DFT results

NbVN2 (P-6m2) | r²SCAN+rVV10 (remark: doubtful: it includes the strain energy of another functional's geometry) | heat of formation: -1.30 eV/atom
Hf4CN2 (I4/mmm) | r2SCAN meta-GGA | heat of formation: -1.42 eV/atom